Simulation summary

Pm-3m LaCd(100) on Cmcm BaZnOS(010) | r2SCAN+rVV10 (remark: this method failed a lab check: work of separation) | work of separation W$_{sep}$ 0.977 J/m^2
Te (10$\bar{1}$0) on top of K$_2$HgO$_2$ (101) | r2SCAN+rVV10 | work of separation W$_{sep}$ 0.486 J/m^2 | shortest nearest-neighbour distance across the interface 2.29 Å | interfacial dipole shift 2.56 eV
RuAl (100)/Cu$_2$ZnGeTe$_4$ (001) stack | r2SCAN+rVV10 with HSE06 band edges (remark: this method failed a lab check: a barrier's change between two metals on one substrate) | n-type SBH 0.0978 eV | p-type SBH 0.292 eV
Ga7 Y2 (110) (C2/m) | r²SCAN | vacuum work function 4.1 eV
Pm-3m CsPbBr3(110) on P63/mmc MoSe2(0001) | r2SCAN+rVV10 with HSE06 band edges | valence band offset ΔE$_v$ (positive if lower in MoSe$_2$) 0.136 eV | conduction band offset ΔE$_c$ (positive if lower in MoSe$_2$) -0.244 eV
PtCoO$_2$ (01$\bar{1}$2) on top of SiC (110) [F$\bar{4}$3m] | r2SCAN+rVV10 (remark: this method failed a lab check: work of separation) | work of separation W$_{sep}$ 2.74 J/m^2
Fm-3m Al(111) on C2/m AlNbO4(110) | r2SCAN+rVV10 | shortest nearest-neighbour distance across the interface 1.83 Å | interfacial dipole shift 0.156 eV
Ni$_3$Si (100) on top of MgNb$_2$O$_6$ (110), fit 4 | r2SCAN+rVV10 | shortest nearest-neighbour distance across the interface 1.85 Å | interfacial dipole shift 0.160 eV
Ag (100) on top of RbF (100) | r2SCAN+rVV10 | shortest nearest-neighbour distance across the interface 2.90 Å | interfacial dipole shift 1.68 eV
Li$_3$P (0001)/hexagonal CdS (0001)A stack | r2SCAN+rVV10 with HSE06 band edges | valence band offset ΔE$_v$ (positive if lower in CdS) 1.47 eV | conduction band offset ΔE$_c$ (positive if lower in CdS) 0.559 eV
PdS$_2$ monolayer supported on Mg (0001) | r2SCAN+rVV10 (remark: the sheet didn't stay whole) | unrelaxed W$_{sep}$ 2.90 J/m^2 | vertical separation d$_z$ at the interface 1.54 Å | contact work function 3.82 eV | vacuum level shift on adding the 2D layer 1.33 eV
P63/mmc LiO(10-12) on F-43m YPtSb(100) | r2SCAN+rVV10 with HSE06 band edges | valence band offset ΔE$_v$ (positive if lower in YPtSb) -1.82 eV | conduction band offset ΔE$_c$ (positive if lower in YPtSb) 1.90 eV
Pbcn W2C(010) on Fm-3m CoSi2(110) | r2SCAN+rVV10 | work of separation W$_{sep}$ 4.16 J/m^2 | shortest nearest-neighbour distance across the interface 1.95 Å | work function of W$_2$C minus that of CoSi$_2$ -0.292 eV
ZnTe (110) on top of AlAs (100) | r2SCAN+rVV10 | work of separation W$_{sep}$ 0.838 J/m^2 | shortest nearest-neighbour distance across the interface 2.32 Å | interfacial dipole shift -1.17 eV
Li (110) on top of NiGe (001), fit 3 | r2SCAN+rVV10 | work of separation W$_{sep}$ 2.37 J/m^2 | shortest nearest-neighbour distance across the interface 2.46 Å | work function of Li minus that of NiGe -1.27 eV
LuRh$_2$ (111) on top of Cu (111) | r2SCAN+rVV10 | work of separation W$_{sep}$ 3.68 J/m^2 | shortest nearest-neighbour distance across the interface 2.60 Å | work function of LuRh$_2$ minus that of Cu 0.309 eV
GaAs/In$_{0.625}$Al$_{0.0625}$Ga$_{0.3125}$As$_{0.625}$P$_{0.375}$ heterojunction grown on GaAs(001) | HSE06+SOC | conduction band offset ΔE$_c$ (positive if lower in GaAs) -0.232 eV | valence band offset ΔE$_v$ (positive if lower in In$_{0.625}$Al$_{0.0625}$Ga$_{0.3125}$As$_{0.625}$P$_{0.375}$) 0.0184 eV | calculated E$_g$(GaAs) 1.30 eV | calculated E$_g$(In$_{0.625}$Al$_{0.0625}$Ga$_{0.3125}$As$_{0.625}$P$_{0.375}$) 1.09 eV
Ba$_4$Sb$_2$O (001)/InP (100) stack | r2SCAN+rVV10 with HSE06 band edges | valence band offset ΔE$_v$ (positive if lower in InP) 0.713 eV | conduction band offset ΔE$_c$ (positive if lower in InP) 0.287 eV
BaO$_2$ (001) on top of hexagonal GaN (10$\bar{1}$0), fit 2 | r2SCAN+rVV10 | work of separation W$_{sep}$ 0.724 J/m^2 | shortest nearest-neighbour distance across the interface 2.05 Å | interfacial dipole shift -1.40 eV
P6/mmm YSi2(10-10) on P-4m2 AlInAs2(100) [zincblende (110)] | r2SCAN+rVV10 | shortest nearest-neighbour distance across the interface 2.39 Å | interfacial dipole shift 0.206 eV
GdGaO$_3$ (001) on top of SrTiO$_3$ (110) | r2SCAN+rVV10 | work of separation W$_{sep}$ 3.15 J/m^2 | shortest nearest-neighbour distance across the interface 1.91 Å | interfacial dipole shift 0.132 eV
Al2 As4 Ca3 (C2/c) | r²SCAN | incompressibility 55 GPa
vertical PbI$_2$/PbFI heterostructure of monolayers | r2SCAN+rVV10 with HSE06 band edges | conduction band offset ΔE$_c$ (positive if lower in PbFI) -0.108 eV
Fm-3m Au(111) on P-31m CdAs2O6(10-10) | r2SCAN+rVV10 | shortest nearest-neighbour distance across the interface 2.45 Å | interfacial dipole shift -0.788 eV
Hf$_5$Al$_3$N (10$\bar{1}$1) on top of SrAs (10$\bar{1}$0) | r2SCAN+rVV10 (remark: this method failed a lab check: work of separation) | work of separation W$_{sep}$ 1.96 J/m^2
I4/mcm CuAl2(110) on P-3m1 PtSe2(0001) | r2SCAN+rVV10 | work of separation W$_{sep}$ 0.751 J/m^2 | shortest nearest-neighbour distance across the interface 2.45 Å | work function of CuAl$_2$ minus that of PtSe$_2$ -0.368 eV
BaAl$_2$O$_4$ (0001)/TiS$_2$ (0001) stack | r2SCAN+rVV10 with HSE06 band edges | valence band offset ΔE$_v$ (positive if lower in TiS$_2$) -0.758 eV | conduction band offset ΔE$_c$ (positive if lower in TiS$_2$) 4.26 eV
CaCl$_2$ (010)/hexagonal BN (0001) stack | r2SCAN+rVV10 with HSE06 band edges | valence band offset ΔE$_v$ (positive if lower in BN) -2.04 eV | conduction band offset ΔE$_c$ (positive if lower in BN) -0.511 eV
InP (111)B on top of Ag$_2$BaS$_2$ (0001) | r2SCAN+rVV10 | work of separation W$_{sep}$ 1.36 J/m^2 | shortest nearest-neighbour distance across the interface 2.43 Å | interfacial dipole shift 0.568 eV
Pm-3m NdZn(110) on P63mc ZnO(11-20) | r2SCAN+rVV10 | shortest nearest-neighbour distance across the interface 2.24 Å | interfacial dipole shift -1.16 eV
Fm-3m Cs2PbCl6(100) on Ia-3 In2O3(100) | r2SCAN+rVV10 with HSE06 band edges | valence band offset ΔE$_v$ (positive if lower in In$_2$O$_3$) -0.893 eV | conduction band offset ΔE$_c$ (positive if lower in In$_2$O$_3$) -1.07 eV
BaMoO$_3$ (111) on top of Au (111) | r2SCAN+rVV10 | work of separation W$_{sep}$ 2.40 J/m^2 | shortest nearest-neighbour distance across the interface 2.75 Å | work function of BaMoO$_3$ minus that of Au -1.26 eV